Computed values

Formula & Functional & Sn-Si bond length to the leaving ligand in the reactant [angstrom] & Total Wiberg-Mayer bond order to the dissociating ligand & Relaxed force constant of the cleaved bond, before cleavage [N/m] & Bader charge of the leaving ligand in the reactant [e] & non-ZPE-corrected dissociation energy to fragments in their unrelaxed geometries [kJ mol⁻¹] \\
\hline
gas-phase reaction Sn(SiH3)Cl3 → SnCl3 + SiH3 & PBE0-D3(BJ) & 2.567 & 0.88 & 136 & 0.20 & 268 \\